Calculated properties

vacuum-separated HfO2 (010) slab containing 6 cation planes and constructed from the non-centrosymmetric orthorhombic structure (space group Pca2_1), polar axis c, 2×1 cell, bare, doped with 1 La for Hf and 1 interstitial H per 53 Å² cell, dopants in the outermost cation layer at the face with the higher vacuum level before doping
functional: r2SCAN+rVV10
remark: not checked against measurements
solution energy (taking up hexagonal La2O3 and H2O and giving off monoclinic HfO2): -2.517 eV per La
change on doping in the vacuum-level step (face with the higher vacuum level before doping minus face with the lower vacuum level before doping): -1.95 eV

wurtzite aluminium nitride (space group P6_3mc), titanium on the aluminum site, charge 0, spin 1/2, about Cs symmetry, nucleus: Al with 4 N at 1.88 to 1.90 Å, 3.16 Å from the atom with the most spin, mean of 2 alike
functional: r2SCAN on HSE06 geometries
quadrupole coupling eQVzz/h of ²⁷Al: 2.13 MHz
net spin on the atom (in its Voronoi cell): 0.007 electrons

α-PbO2-type TiO2 with 4 V for Ti and 1 Ti vacancy in 12 formula units, lowest arrangement found, stress-free, space group P1
functional: r2SCAN+rVV10
remark: not checked against measurements; the α-PbO2-type cell's phonons weren't tested
shortest lattice constant: 4.493 Å
middle lattice constant: 4.847 Å
longest lattice constant: 5.499 Å
volume per formula unit: 29.93 Å³
largest displacement from an ideal site: 0.37 Å

Mo(acac)3(ads) → Mo(CH3C(O)CC(CH3)O)(acac)2(ads) + H(ads) on B-precovered Mo(110) (24.0 B/nm²), 1.75 nm² cell, acac: acetylacetonate
functional: rev-vdW-DF2
remark: the search may have missed a lower arrangement of the layer
C-H distance in the transition state (breaking bond): 1.57 Å
magnitude of the transition state's imaginary frequency (rigid slab): 1315 cm-1
net Bader charge on the adsorbate in the transition state: -1.22 e
zero-point correction to the forward barrier: -0.19 eV

Nb in place of one Ru atom in the top plane of the Al/Ru-terminated RuAl(110) surface
functional: rev-vdW-DF2
height of Nb above the clean surface's top atoms: -0.18 Å
displacement of Nb from the lattice site: 0.16 Å
distance from Nb to the nearest Ru: 2.58 Å
distance from Nb to the nearest Al: 2.68 Å
Bader charge of Nb: 0.61 e
largest displacement of a host atom: 0.28 Å

reaction Co(tmeda)Cl2* → Co(CH3N(CH2)CH2CH2N(CH3)CH3)Cl2* + H* on Si-terminated CoSi2(111) precovered with 6.1 Co per nm², 1.49 nm² cell, tmeda: tetramethylethylenediamine
functional: rev-vdW-DF2
remark: this method missed its lab check on clean surfaces' barriers; the barrier may be too high, as the path starts above the reactants' lowest state; the clean surface was searched harder than the layer; the clean surface's value is doubtful; it binds differently on the clean surface
energy of the transition state less that on the clean surface, both relative to the gas: -0.72 eV

Ga-Zn-O in the amorphous phase (Ga:Zn at. ratio 2:1), O atom (neighbours Ga at 1.81 Å (which has 4 O), Ga at 1.84 Å (5 O), Zn at 2.06 Å (4 O); 3.53 Å from the defect) at an O vacancy (charge 0; the missing O was bonded to 2 Ga and 1 Zn; nearest metals Ga at 1.4 Å, Ga at 1.6 Å, Zn at 2.4 Å, Ga at 3.1 Å and Ga at 3.3 Å)
functional: r2SCAN ΔSCF
remark: not checked against measurements; a learned potential made the glass
core-level O 1s binding-energy shift (relative to its element's mean in the defect-free film): -0.49 eV

a-InGaZnO4 with 6.9 surface OH sites per nm², band of the In-O stretch of O bonded to Al, Ga and In (mixed with the bend of OH bonded to Al and In; one mode per cell) at the reacting site before the step O-H* + O-AlMe2* → (O)2AlMe* + CH4 (earlier: AlMe3 monomer binds at O-H and loses Me as CH4), 1.2 nm² surface cell
functional: r2SCAN+rVV10
remark: not checked against measurements; one small patch, and a learned potential made the glass; noisy force constants; less sure, as it couples to atoms that were held
infrared intensity (per cell, field normal to the surface): 0.2 km/mol

α-cristobalite SiO2(101) with 4.9 single silanols per nm², etch step (*NH)(*O)2SiF + HCl(g) → (*NH)(*O)SiClF + *OH (HCl breaking the Si-O back bond; NH in place of one of the site's O neighbours), 1.63 nm² cell
functional: r2SCAN+rVV10
remark: so low a frequency is only rough
lower bound on the transition state's imaginary frequency: 103 cm-1

ZB AlN:Ca,O (2.08% of cations replaced by Ca, 2.08% of anions by O), unstressed, disorder represented by a single Al47CaN47O quasirandom cell
functional: r2SCAN+rVV10
remark: not checked against measurements
energy relative to the wurtzite phase: 53.7 meV per formula unit

F out-diffusion at the Si-terminated tetragonal MoSi2(112) surface, F coverage 9.7 nm⁻² (8 per cell), least strongly bound atom, lowest-energy site at depth 2.15–4.3 Å → lowest-energy subsurface site at depth ≤ 2.15 Å, others stay on the surface
functional: rev-vdW-DF2
remark: not checked against measurements; a whole plane shifted sideways, so it may depend on the slab's size; a lower route may have been missed
overall barrier (without zero-point energy): 0.52 eV
zero-point correction to the barrier: -0.02 eV
rate prefactor (300 °C): 6.6e+12 s⁻¹

alpha-aluminium oxide, defect pair of nitrogen on the oxygen site and gallium on the aluminum site, charge +2, spin 1/2, about C1 symmetry, nucleus: Al with 5 O at 1.84 to 1.98 Å and 1 N at 1.96 Å, 1.96 Å from the atom with the most spin
functional: DFT-HSE06
remark: the isotropic part lacks core polarization
principal ²⁷Al hyperfine value (smallest in size): -18.8 MHz
principal ²⁷Al hyperfine value (middle in size): -20.3 MHz
principal ²⁷Al hyperfine value (largest in size): -20.4 MHz

cubic ZnO (100) slab model (rock salt, Fm-3m, 8 cation layers, no substrate), double-sided adsorption, 2 H2O per side per (2×2) cell of 36 Å²
functional: one-shot HSE06 on r2SCAN+rVV10 orbitals and geometries
remark: not checked against measurements; sensitive to the arrangement of H
change in ionisation energy from the bare film (from the bulk band edge, mean of both faces): -0.15 eV

vacuum-separated ZrO2 (001) slab containing 6 cation planes and constructed from the non-centrosymmetric orthorhombic structure (space group Pca2_1), polar direction c, 1×2 lateral cell, positive face capped with 2 OH⁻ and negative face with 2 H⁺, 2 La atoms on the Zr sublattice and 1 vacant O site per 53 Å² cell, dopants confined to the outermost cation layer of the negative-polarity face
functional: r2SCAN+rVV10
remark: this method missed its lab check; the doped film is only metastable with the dopants in the middle; includes a rearrangement of a face with the dopants in the middle
segregation energy from the film's middle (negative if favorable): -0.850 eV per La

amorphous oxide with a metal composition of In:Ga:Zn = 1:4:1, O atom (bonded to 2 Ga and 1 Zn; 2.81 Å from the defect) at interstitial H (charge +1; as a hydroxyl; nearest metals Ga at 2.3 Å, Ga at 2.4 Å, Ga at 2.7 Å, Ga at 3.0 Å and Ga at 3.0 Å)
functional: HSE06 on r2SCAN geometries
remark: such values missed their lab check; a learned potential made the glass
quadrupole coupling C_Q of ¹⁷O: 4.00 MHz

interstitial O atom in the vicinity of the a-HfO2/a-Al2O3 interface, on the a-Al2O3 side, 0.9 Å from interface 2, bonds: 2 O at charge +2, 2 Al and 2 Hf at charge -2
functional: TASK
remark: one site in one model; includes a wider rearrangement of the stack; the defect moves or rebonds away from this site; not converged with the cell's size; its depth differs with its charge; the same calculation in HSE06 missed its lab check
effective correlation energy U (charge 0): 0.78 eV

amorphous oxide with a metal composition of In:Ga:Zn = 1:2:1, In atom (bonded to 6 O; 2.70 Å from the defect) at interstitial H (charge -1; as a hydroxyl; nearest metals Zn at 2.2 Å, Ga at 2.2 Å, In at 2.7 Å, Zn at 2.8 Å and Ga at 3.1 Å)
functional: DFT-r2SCAN
remark: not checked against measurements; a learned potential made the glass; metals trap two of the electrons, and in HSE06 such forms are almost never as stable as charge +1; without the cell's charged background, about 0.2 eV higher per unit of positive charge; with the core hole its sign may differ
initial-state In 1s binding-energy shift (relative to its element's mean in the defect-free film): 0.57 eV
initial-state In 1s binding-energy shift (relative to the same atom without the defect): -0.12 eV

monoclinic hafnium dioxide, defect pair of interstitial hydrogen and tungsten on the hafnium site, net spin moment: 1 μB for charge 0, 2 μB for charge -1
functional: DD-r2SCAN
remark: from an extrapolated curve; such barriers missed their lab check, and real ones can be far lower
classical capture barrier from the configuration-coordinate curves (electron capture at charge 0): 0.02 eV

ordered Hf0.5Zr0.5O2 (space group Pc), tungsten on the hafnium site, polar orthorhombic, Hf–Zr ordered on alternate (001) planes, defect charge 0, spin 1, roughly C1-symmetric
functional: DFT-HSE06
net spin on all the Hf atoms: 0.02 electrons
net spin on all the O atoms: 0.41 electrons
net spin on all the W atoms: 1.52 electrons
net spin on all the Zr atoms: 0.05 electrons

surface step N2H4* + Cl* → NH2NH* + HCl* on an Rh(211) slab carrying 5.6 preadsorbed Cl atoms per nm², supercell area of 1.07 nm²
functional: optB88-vdW//rev-vdW-DF2
remark: the same calculation in rev-vdW-DF2 missed its lab check on clean surfaces' barriers
activation barrier from the separately adsorbed reactants: 1.54 eV
reverse activation barrier from the separately adsorbed products: 0.78 eV
energy of the transition state less that on the clean surface, both relative to the gas: 0.73 eV

Ir(111) surface with a (2×2) overlayer of O in fcc hollows at 0.25 ML coverage, band of the C-C stretch of CH bonded to two C and Pt (mixed with the bend of CH bonded to two C and Pt; the higher in wavenumber of 2 such; one mode per cell) at the reacting site after the step Pt(MeCp)Me3 → C9H15Pt* + H* (Pt(MeCp)Me3 dissociates at a C-H bond of the ring's methyl), 1.0 nm² surface cell
functional: rev-vdW-DF2
remark: such values missed their lab check in r2SCAN+rVV10; the product may have lower forms
harmonic wavenumber: 1458 cm-1

non-crystalline Al2O3 layer over a non-crystalline InGaZnO4 underlayer, Ga atom (bonded to 4 O at 1.80 to 2.01 Å and 1 F at 2.04 Å; bonded to the added F; 5.3 Å into the amorphous InGaZnO4 from the interface) at an O vacancy with added F (charge +1; 6.3 Å into the amorphous InGaZnO4 from the interface) in a stack
functional: r2SCAN ΔSCF on HSE06 geometries
remark: atoms' shifts narrowly missed their lab check; one small model of the interface
core-level Ga 2p binding-energy shift (relative to the mean line inside the amorphous InGaZnO4 without the defect): 0.47 eV

As2Se3 (amorphous), one NH3 molecule, at the bottleneck in one periodic cell, closest contact 2.57 Å between H of the gas and Se of the glass, opening centred 2.03 Å from the nearest atom of the undisturbed structure
functional: r2SCAN+rVV10
remark: not checked against measurements; a learned potential made the glass; a lower path may be missing
barrier to permeation (highest point of the easiest path through the glass, relative to the free gas): 0.42 eV
barrier to diffusion (highest point of the easiest path through the glass, relative to the lowest site): 1.16 eV
zero-point correction to the barrier to permeation: 0.06 eV

H diffusion along the Σ5 (310)[001] symmetric tilt grain boundary in fcc Cu
functional: RPBE
remark: the same calculation in r2SCAN missed its lab check
segregation energy from its most stable site in bulk Cu (negative if bound): -0.19 eV

gaseous Hthd, name: 2,2,6,6-tetramethyl-3,5-heptanedione (enol)
functional: binary-encounter-Bethe (BEB) theory on G0W0 levels//ωB97X-D3(BJ)
remark: not checked against measurements
total electron-impact ionization cross section at 70 eV: 32.7 Å²
total electron-impact ionization cross section at 100 eV: 32.1 Å²
total electron-impact ionization cross section at 200 eV: 25.7 Å²
total electron-impact ionization cross section at 500 eV: 15.2 Å²
total electron-impact ionization cross section at 1000 eV: 9.23 Å²

Ru substituting for Al at the coincidence interface of Al3Sc(111) with N-terminated wurtzite AlN(000-1), one solute atom per 1.16 nm², matched at 4:13 surface cells, rotated by 13.9°, AlN strained by 3.2% and 3.2%
functional: DFT-r2SCAN
remark: not checked against measurements; an idealized interface, with no sites tried inside the AlN; the solute relaxes over 1 Å off that site
segregation energy from a substitutional site in bulk Al3Sc (negative if bound) (most stable site): -0.73 eV

atomic H coadsorbed with 3.0 preadsorbed O atoms per nm² on Ru(10-15), supercell area of 1.35 nm²
functional: rev-vdW-DF2
remark: this method missed its lab check on clean surfaces
formation energy (against H2(g)): -0.57 eV
change in adsorption energy from the clean surface (positive if weaker): 0.07 eV

amorphous oxide with a metal composition of In:Ga:Zn = 5:1:6, O atom (bonded to 2 In, 1 Ga and 1 Zn; 2.85 Å from the defect) at an O vacancy with one H 2.7 Å away (charge -1; as H on metal; the missing O was bonded to 1 In and 3 Zn; the metals nearest to the vacant site are Zn at 1.6 Å, Zn at 1.8 Å, In at 2.0 Å, Zn at 2.2 Å and Zn at 3.1 Å)
functional: LAK on r2SCAN geometries
remark: such values missed their lab check; a learned potential made the glass; it may ionize in a larger cell; metals trap two of the electrons, and in HSE06 such forms are almost never as stable as charge +1
quadrupole coupling C_Q of ¹⁷O: 1.55 MHz

perovskite CaTiO3/CaZrO3 (001) superlattice, period of 1 + 1 cation layers, stress-free P21 structure, a ≤ b in pseudocubic notation
functional: DFT (LDA)
remark: the same calculation in r2SCAN+rVV10 missed its lab check; the cell is polar, so this may be a frozen ferroelectric's response
soft-mode frequency along a: 68 cm-1
soft-mode frequency along b: 129 cm-1
soft-mode frequency along c: 184 cm-1
soft-mode share of the ionic permittivity along a: 0.14
soft-mode share of the ionic permittivity along b: 0.10
soft-mode share of the ionic permittivity along c: 0.14

wurtzite GaN (space group P63mc), Fe on Ga's site next to interstitial H, net spin 5 μB at charge +1 and 4 μB at charge 0, in a metastable form at charge +1
functional: DFT-HSE06
remark: such values missed their lab check
relaxation energy (charge +1, from the geometry of charge 0): 0.67 eV
relaxation energy (charge 0, from the geometry of charge +1): 1.27 eV

reaction CH3NH* → CH2NH* + H* on Al-terminated D023-ZrAl3(110)
functional: rev-vdW-DF2
C-H distance in the transition state (breaking bond): 1.66 Å
magnitude of the transition state's imaginary frequency (rigid slab): 653 cm-1
net Bader charge on the adsorbate in the transition state: -1.81 e
zero-point correction to the forward barrier: -0.21 eV

aqueous cleavage of the Si-O bond of Si(OH)3-OGe(OH)3 (a cluster model of SiGe's oxide) by HO2⁻ (keeping its O-O bond), 3 additional explicit water molecules, 1 M etchant, associative mechanism
functional: ωB97M-V/C-PCM//B3LYP-D4
remark: this method missed its lab check
Gibbs energy barrier at 25 °C (largest rise from the reactants or any minimum reached first): 54.0 kJ/mol
log10 of the Eyring rate per bond in s⁻¹ (25 °C, 1 mol/L of etchant): 3.3